Computed values

HISS predicts that a 2D sheet of Bi2Sb2S3Se3 [Pmc21, No. 26] (1 layer) (remark: doubtful) has a CBM depth below vacuum of 4.49 eV.

HSE06+D3 predicts that Y2GeCl2 [P-3m1, No. 164] has a theoretical electronic band gap of 0.49 eV.

TASK predicts that the BeCdO2(110) surface [I-42d, No. 122] (9.8 Å film) has a theoretical electronic band gap of 2.89 eV.

PET-OMat-S (machine-learned potential) predicts that the point defect S_{Te} (site 1 of 4) in In7GaTe4Se4 [Pm, No. 6] (1 in 8) (remark: doubtful: it includes the strain energy of another functional's geometry) has a substitutional energy of -0.48 eV.

DFT (PBEsol) gives Sb substituting for S in K2MoO2S2 [C2/c] (1 in 8) (remark: doubtful) a total magnetization of the cell of 0.500 μ_B and a maximum site-projected spin moment of 0.090 μ_B.

PET-OMAD-S (machine-learned potential) predicts that MgCd2Zn2S5 [Imm2] has a lowest Γ-point phonon frequency excluding acoustic modes (imaginary reported as negative) of 42.47 cm^-1.

rVV10 gives Sn3Ge5S3Te5 [Pm, No. 6] an arithmetic mean of the Voigt and Reuss shear moduli of 17.87 GPa, a VRH Young's modulus of 44.30 GPa and a ν_VRH of 0.240.

r2SCAN meta-GGA gives the BiNbO4(110) surface [Cmc21, No. 36] (11.3 Å film) an IP of 6.71 eV.

DFT-LDA gives the Zr3Fe2Ir(110) surface [P4/mmm, No. 123] (6.8 Å film) a net spin moment of 0.33 μ_B/atom.

HSE06 hybrid DFT gives the point defect V_{O} (q = 0) (site 1 of 3) in Mg2ZnO3 [Ama2, No. 40] (24-atom cell, from the pure elements) (remark: doubtful: it includes the strain energy of another functional's geometry) an E_form of 4.89 eV.

HSE06 hybrid DFT predicts that the Cs2AgIrCl6(110) surface [Fm-3m, No. 225] (7.1 Å film) has a theoretical electronic band gap of 2.21 eV.

PET-OMat-S+D3(BJ) (machine-learned potential) predicts that a neutral P interstitial in Ga4P3Sb [P3m1] (32-atom cell, from the pure elements) has an E_form of 1.88 eV.

PET-OMat-S+D3(BJ) (machine-learned potential) predicts that the point defect Ne_{i} (q = 0) in ScAsO3 [R3m, No. 160] (35-atom cell, from the pure elements) has an E_form of 0.78 eV.

HSE06+D3 gives Te substituting for Br in Tl2O2ClBr [Pmm2] (1 in 4) a lattice parameter a of 3.761 angstrom, a b of 4.134 angstrom, a c lattice constant of 8.677 angstrom, a doped-site bond distance d_avg, averaged over the 2 nearest neighbours of 2.845 angstrom and an atomic volume change ΔΩ/Ω0 of 0.912 %.

r2SCAN+rVV10 predicts that TlGeF2Br [P-1] has a theoretical largest energy gap near the Fermi level of 3.373 eV and a theoretical gap between the highest occupied and lowest unoccupied levels of 3.373 eV.

optB88-vdW predicts that a 2D sheet of HfSnPtS6 [P312, No. 149] (1 layer) (remark: doubtful: it includes the strain energy of another functional's geometry) has an E_f of -0.85 eV/atom.